Simulation summary

| Formula | System | Method | Remark | Log10 of the permeability in mol/(m s Pa) (that cell's, dilute gas, 25 °C) | Log10 of the permeability in mol/(m s Pa) (that cell's, dilute gas, 200 °C) | Log10 of the permeability in mol/(m s Pa) (that cell's, dilute gas, 400 °C) | Log10 of the permeability in mol/(m s Pa) (that cell's, dilute gas, 900 °C) |
|---|---|---|---|---|---|---|---|
| non-crystalline SiO2 | one H2 molecule, bottleneck of one cell, ring = 6 Si + 6 O, d(bottleneck center–nearest atom) = 2.3 Å in the unperturbed host, guest–host d_min = 2.42 Å for H···O | transition-state theory on r2SCAN+rVV10 | not checked against measurements; a learned potential made the glass; uncertain by an order of magnitude or more | -18.8 | -16.7 | -15.6 | -14.4 |